Compound & Space group & Theory & Result \\
\hline
CaY2Au2 & P4/mbm & r²SCAN & lightness (L*) 83; a* -5; CIELAB b* 9; CIELAB chroma 10 \\
Hf3TeCl7 & Cm & r²SCAN+rVV10 & mean net atomic charge of Hf from Bader analysis 1.87 e; mean net atomic charge of Te from Bader analysis -0.77 e; mean net atomic charge of Cl from Bader analysis -0.69 e \\
Zr4InC3 & P63/mmc & r²SCAN & elastic modulus c11 345 GPa; elastic modulus c12 82.7 GPa; elastic modulus c13 76.4 GPa; elastic modulus c33 283 GPa; elastic modulus c44 102 GPa \\
Y3RhPd2 & Cmmm & r²SCAN & Y 4d projected DOS at the Fermi level (states/eV per Y atom) 0.52; Rh 4d projected DOS at the Fermi level (states/eV per Rh atom) 0.35; Pd 4d projected DOS at the Fermi level (states/eV per Pd atom) 0.16 \\
NiGeF6 & P-31c & HSE06 & max abs(m) in Ni atomic spheres 1.78 μB \\
C15H13F2NO4 & P-1 & r²SCAN+rVV10 & calculated bandgap 2.6 eV \\
NiSn2 & Cmce & r²SCAN & optical reflectivity R at 450 nm 57 %; optical reflectivity R at 550 nm 62 %; optical reflectivity R at 633 nm 61 %; optical reflectivity R at 650 nm 61 % \\
BaTi2O5 & C2/m & r²SCAN & 5p orbital population per Ba atom (occupied states) 5.9; Ba 5p-band center vs. VBM (occupied states) -10.34 eV; 3d orbital population per Ti atom (occupied states) 2.0; Ti 3d-band center vs. VBM (occupied states) -3.22 eV; 2p orbital population per O atom (occupied states) 5.0; O 2p-band center vs. VBM (occupied states) -2.40 eV \\
Zr5Al3 & P63/mcm & r²SCAN & net magnetic moment μ 0.0 μB per atom \\
ordered Zr2Ga2.5Al0.5 & P4/m & r²SCAN & interband ε2 averaged over 800–2500 nm 33 \\
VFeRhGa & F-43m & r²SCAN & 3d orbital population per V atom (occupied states) 3.8; occupied V 3d band center relative to the Fermi level -2.37 eV; 3d orbital population per Fe atom (occupied states) 6.8; occupied Fe 3d band center relative to the Fermi level -2.26 eV; 4d orbital population per Rh atom (occupied states) 8.3; occupied Rh 4d band center relative to the Fermi level -3.51 eV \\
scheelite-type NH4ReO4 & - & r²SCAN+rVV10 & N-site Vzz 0.048 ×10²¹ V/m²; EFG asymmetry (N) 0.00; abs(CQ) for N 0.024 MHz; highest nuclear quadrupole resonance frequency of nitrogen 0.018 MHz; H-site Vzz 2.83 ×10²¹ V/m²; EFG asymmetry (H) 0.01 \\
Ba4YSn3O12 & Im-3m & r²SCAN & density of states at the Fermi level 0.37 per eV per atom \\
C9H11BrN2O3 & P-1 & r²SCAN+rVV10 & energy separation between the two highest valence bands 0.39 eV \\
TaO2Cl & Cmcm & r²SCAN+rVV10 & bulk modulus K 67 GPa \\
CaNi2Al & P63/mmc & r²SCAN & abs(CQ) for Ni 13.5 MHz; highest nuclear quadrupole resonance frequency of nickel 6.75 MHz; Al-site Vzz 4.43 ×10²¹ V/m²; EFG asymmetry (Al) 0.00; abs(CQ) for Al 15.7 MHz; highest nuclear quadrupole resonance frequency of aluminum 4.72 MHz \\
YNiSi & I41md & r²SCAN & average volume per atom 18 Å3/atom \\
Ba8RhAu2Ga & Cmmm & r²SCAN & shortest Ba–Rh distance 3.04 Å; shortest Ba–Au distance 3.30 Å; shortest Ba–Ga distance 3.31 Å \\
Nb2PtS6 & C2/m & r²SCAN+rVV10 & interband ε2 averaged over 800–2500 nm 3.1 \\
PtAsO4 & I41md & r²SCAN & resistivity × MFP, worst axis 118 ×10⁻¹⁶ Ω m² \\
Si-III & - & r²SCAN & elastic modulus c11 192 GPa; elastic modulus c12 41.9 GPa; elastic modulus c44 73.5 GPa \\
SrAu2Zn5 & Immm & r²SCAN & shortest Au–Zn distance 2.55 Å; shortest Sr–Au distance 3.26 Å \\
BaCaTi2O6 & Amm2 & r²SCAN & elastic modulus c11 274 GPa; elastic modulus c12 103 GPa; elastic modulus c13 97.8 GPa; elastic modulus c22 253 GPa; elastic modulus c23 79.8 GPa; elastic modulus c33 76.3 GPa \\
BaSrPtZn & R3m & r²SCAN+rVV10 & formation energy per atom -0.6 eV/atom \\